First-principles data

Crystal & Symmetry & Functional & Remark & Result \\
\hline
Ir1 N1 Zr3 & Cmcm, orthorhombic & r²SCAN & - & colour CIELAB (L*) 77; colour CIELAB (a*) -1; colour CIELAB (b*) 7; colour CIELAB (C*) 7 \\
O3 Pt1 Se1 & C2/m, monoclinic & r2SCAN+rVV10 & - & field gradient Vzz (Se) -36.2 ×10²¹ V/m²; field gradient's asymmetry (Se) 0.14 \\
Ag3Au12Sb & P4/mmm & r²SCAN & - & interband ε2 (0.5 eV) 158; interband ε2 (0.75 eV) 67; interband ε2 (1 eV) 30; interband ε2 (1.25 eV) 17; interband ε2 (1.5 eV) 14; interband ε2 (2 eV) 6.8 \\
CuPu3S6 & Cmc21 & r²SCAN & - & states at the Fermi level 0.84 per eV per atom \\
Ba1 Pt1 Sr3 & I4mm, tetragonal & r2SCAN+rVV10 & - & states at the Fermi level per eV per atom of its element (Ba 5d) 0.73; states at the Fermi level per eV per atom of its element (Sr 4d) 0.49; states at the Fermi level per eV per atom of its element (Pt 5d) 0.046 \\
Ag2 Ga1 Ge1 Se4 & I$\bar{4}$, tetragonal & r2SCAN+rVV10 & - & unscreened plasma energy of free electrons 1.84 eV; least unscreened plasma energy over polarisations 1.32 eV; lowest plasmon 0.65 eV; interband onset 1.21 eV; width of clear window above plasmon 0.56 eV; sunlight absorbed by an opaque piece 72 % \\
Au1 Ni5 Zn4 & P4/mmm, tetragonal & r²SCAN & - & formation energy -0.2 eV per atom \\
Ba2Sn3Sb6 & Pnma & r2SCAN+rVV10 shifted to the HSE06 gap & - & refractive index at long wavelengths 4.79; electronic permittivity 22.9; refractive index at 589 nm 4.76; birefringence at long wavelengths 0.939; birefringence at 589 nm 0.309; onset of direct absorption at 1 per μm 0.41 eV \\
Ca5 Pt2 Sn1 & I4/mcm, tetragonal & r²SCAN & - & calculated band gap with spin-orbit coupling 0.00 eV \\
Al1 In2 N3 & Cmc2$_1$, orthorhombic & r²SCAN & - & elastic constant (C44) 72.0 GPa; elastic constant (C55) 69.9 GPa; elastic constant (C66) 77.0 GPa \\
Al1 Hf10 Nb1 Sb4 & I422, tetragonal & r²SCAN & - & colour CIELAB (L*) 76; colour CIELAB (a*) 1; colour CIELAB (b*) 3; colour CIELAB (C*) 3 \\
Gd1 I4 & C2/m, monoclinic & r2SCAN+rVV10 & - & formation energy -1.2 eV per atom \\
K1 Mg2 Na1 Sb2 & P4mm, tetragonal & r2SCAN+rVV10 & - & electron density of states mass 0.60 m_e; effective density of conduction states at 300 K 1.2e+19 per cm³; distance to the next conduction band 0.38 eV; hole mass 0.58 m_e; hole density of states mass 3.2 m_e; effective density of valence states at 300 K 1.4e+20 per cm³ \\
Cs4 O6 Os1 & R$\bar{3}$c, rhombohedral & r²SCAN & - & electron density of states mass 6.3 m_e; effective density of conduction states at 300 K 4e+20 per cm³; distance to the next conduction band 0.00 eV; hole mass 9.8 m_e; hole density of states mass 14 m_e; effective density of valence states at 300 K 1.3e+21 per cm³ \\
K3 O8 P2 Tm1 & P2$_1$/m, monoclinic & HSE06 & 4f levels left out & calculated least direct gap 7.15 eV \\
Pd1 Te2 & Pnma, orthorhombic & r2SCAN+rVV10 & - & mean Bader charge (Pd) -0.17 e; mean Bader charge (Te) 0.09 e \\